Calculated properties

Within DFT (PBEsol), K2VCl5Br (space group I4mm, no. 107) is found to have an energy of formation of -1.56 eV/atom.
Within M06-HF, perovskite SrBiO3 is found to have a theoretical band gap of 6.51 eV.
CrNiSn (space group F-43m, no. 216) was studied in WC (remark: not the ground state), where its net moment equals 0.72 μB/atom.
Cu3Ag (space group Pm-3m, no. 221) (lattice parameters set to Pt3Ag values) was studied in DFT (r2SCAN), where its density of states within about 0.2 eV of the Fermi level equals 0.353 states/eV per atom and its mean Fermi velocity equals 9.556 10⁵ m/s.
SiGe11 (space group C222, no. 21) was studied in hybrid DFT (HSE06), where its theoretical smallest direct gap equals 1.079 eV.
Within DFT (r2SCAN), YCrGa5 (space group P4/mmm, no. 123) (NM calculation) is found to have a volume of 17.7 Å³/atom.
Lu2IrCrO8 (space group Cmmm, no. 65) was studied in MS-B86bl, where its theoretical band gap equals 0.00 eV.
CdMnGe (space group P4/nmm, no. 129) (lattice parameters set to CdMnSi values) was studied in hybrid DFT (HSE06), where its net moment equals 0.00 μB/atom.